Calculated properties

## Si2CN4 (Aea2), interstitial Ru
DD-RSH-CAM results
nearest-neighbor Ru-C distance (charge state -4): 1.95 Å